PBEsol predicts that a neutral Zn vacancy (site 2 of 3) in MgZnSe2 (space group P3m1) (36-atom cell, from the pure elements) (remark: doubtful) has a formation energy of 3.59 eV. PET-MAD-S 1.6 (machine-learned potential) predicts that the point defect Ca_Au× in tetragonal CaAuF₄ (space group I4/mcm, #140) (24-atom supercell, elemental reference states) has a formation energy of -9.50 eV. rVV10 predicts that a neutral Te interstitial in Ga8Te3SeS4 (space group P1) (32-atom cell, from the pure elements) has a formation energy of 1.97 eV. OFR2 predicts that the point defect V_As× (next to 4 Ga) in monoclinic InGa₃N₂As₂ (space group Pm, #6) (32-atom supercell, elemental reference states) (remark: doubtful: it includes the strain energy of another functional's geometry) has a formation energy of 1.15 eV. MACE-MPA-0 (machine-learned potential) predicts that the point defect Liᵢ× in trigonal Ba₂SnTe₃ (space group P-3m1, #164) (24-atom supercell, elemental reference states) has a formation energy of -0.76 eV. r²SCAN predicts that the point defect Arᵢ× in rhombohedral CsAlC₂O₆ (space group R-3, #148) (40-atom supercell, elemental reference states) has a formation energy of 1.62 eV. HSE06 predicts that the point defect V_Sn× in monoclinic CsSnF₂Br (space group Cm, #8) (35-atom supercell, elemental reference states) (remark: doubtful: it includes the strain energy of another functional's geometry) has a formation energy of 0.37 eV. OFR2 predicts that a neutral Al vacancy (site 2 of 3) in YGaAl6N8 (space group P-42m) (32-atom cell, from the pure elements) (remark: doubtful: it includes the strain energy of another functional's geometry) has a formation energy of 8.11 eV. PBEsol gives the point defect V_Al× in tetragonal AgCu₂Al (space group P4mm, #99) (32-atom supercell, elemental reference states) (remark: doubtful) a formation energy of 1.38 eV. HSE06 predicts that the point defect Biᵢ× in hexagonal Sc₁₀Ga₃Bi₃ (space group P-62m, #189) (32-atom supercell, elemental reference states) (remark: doubtful: it includes the strain energy of another functional's geometry) has a formation energy of -0.14 eV. PBEsol gives the point defect V_Ti× in triclinic MgTiO₃ (space group P-1, #2) (30-atom supercell, elemental reference states) a formation energy of 15.48 eV. PBEsol gives the point defect Liᵢ× in M-carbon (C) (32-atom supercell, elemental reference states) (remark: doubtful) a formation energy of 4.95 eV. HSE06 gives the point defect Ta_W× (site 1 of 3) in trigonal TaW₃SSe₇ (space group P3m1, #156) (36-atom supercell, elemental reference states) (remark: doubtful: it includes the strain energy of another functional's geometry) a formation energy of -0.78 eV. PET-OMat-S (machine-learned potential) gives the point defect V_Al× in tetragonal Ba₂Al (space group I4/mmm, #139) (27-atom supercell, Al-rich conditions) a formation energy of 0.50 eV. PBEsol gives a neutral Pt-on-Cu antisite (site 1 of 3) in Pt5Cu3 (space group P1) (24-atom cell, Cu-rich) a formation energy of 0.42 eV. r²SCAN predicts that the point defect Sc_V× in cubic ScVF₆ (space group Fm-3m, #225) (32-atom supercell, elemental reference states) (remark: doubtful: the cells may be in different spin or electronic states, so their differences needn't come from the stated change) has a formation energy of -4.23 eV. r²SCAN gives a neutral H interstitial in Hf4PdCu (space group P4/mmm) (54-atom cell, from the pure elements) a formation energy of -0.75 eV. r²SCAN+rVV10+SOC predicts that a neutral Ag vacancy (next to 8 Ag and 4 Al) in Ag6InAl (space group P4/mmm) (32-atom cell, from the pure elements) has a formation energy of 0.84 eV. PBEsol gives the point defect Siᵢ× in rhombohedral Y₈SiTe₃Se₃ (space group R-3m, #166) (30-atom supercell, elemental reference states) a formation energy of -2.36 eV. PBEsol gives the point defect Ag_Y× in cubic YAg₅ (space group F-43m, #216) (24-atom supercell, Ag-rich conditions) a formation energy of 1.23 eV. r²SCAN gives the point defect Vac_Ru× (site 1 of 3) in tetragonal Sc₄VRu₅ (space group P4/mmm, #123) (40-atom supercell, elemental reference states) a formation energy of 0.99 eV. rVV10 predicts that the point defect V_S× (4-fold site) in orthorhombic CaSn₂S₅ (space group Pmmn, #59) (32-atom supercell, elemental reference states) has a formation energy of 1.73 eV. r²SCAN+SOC gives the point defect Vac_V× in orthorhombic VMo₂ (space group Cmcm, #63) (36-atom supercell, Mo-rich conditions) (remark: doubtful: it includes the strain energy of another functional's geometry) a formation energy of 3.58 eV. TM gives a neutral Zn vacancy (next to 4 Se) in BeZn2Se2Te (space group P3m1) (24-atom cell, from the pure elements) (remark: doubtful: it includes the strain energy of another functional's geometry) a formation energy of 2.73 eV. LDA predicts that the point defect V_In× (site 4 of 6) in monoclinic In₆AlP₃As₄ (space group Cm, #8) (42-atom supercell, elemental reference states) (remark: doubtful: it includes the strain energy of another functional's geometry) has a formation energy of 1.98 eV. PBEsol gives the point defect Cᵢ× in tetragonal BaPd₂P (space group I4₁/amd, #141) (32-atom supercell, elemental reference states) a formation energy of 1.92 eV. PET-OMat-S (machine-learned potential) gives a neutral N interstitial in Pd15CuIn4 (space group P4/mmm) (40-atom cell, from the pure elements) a formation energy of 1.36 eV. SG4 predicts that the point defect V_C× (site 2 of 4) in trigonal TaNb₆MoC₄ (space group P3m1, #156) (48-atom supercell, elemental reference states) (remark: doubtful: it includes the strain energy of another functional's geometry) has a formation energy of 3.21 eV. HSE06 predicts that the point defect V_Ta× (site 1 of 4) in hexagonal Ta₅MoN₆ (space group P-6, #174) (36-atom supercell, elemental reference states) (remark: doubtful: it includes the strain energy of another functional's geometry) has a formation energy of 3.48 eV. MACE-MPA-0 (machine-learned potential) gives the point defect Mo_W× (site 3 of 3) in tetragonal TaW₅Mo₄ (space group P4/mmm, #123) (40-atom supercell, elemental reference states) a formation energy of 0.02 eV. MS-B86bl gives the point defect Znᵢ× in triclinic Zr₈ZnN₄ (space group P-1, #2) (26-atom supercell, elemental reference states) (remark: doubtful: it includes the strain energy of another functional's geometry) a formation energy of 1.26 eV. r²SCAN+rVV10 predicts that the point defect Cu_Ni× (site 2 of 2) in orthorhombic PtNi₂CuAl₄ (space group Pmmm, #47) (32-atom supercell, elemental reference states) has a formation energy of 0.90 eV.